Simulation summary

r2SCAN on HSE06 geometries run on 4H-SiC, Au substitutional on Si, 4H polytype, charge +1, spin 1, on the hexagonal site of Si, about Cs symmetry (remark: the ground state is unsure) finished: net unpaired spin on all gold atoms combined = 0.38 electrons, net unpaired spin on all carbon atoms combined = 1.46 electrons, net unpaired spin on all silicon atoms combined = 0.16 electrons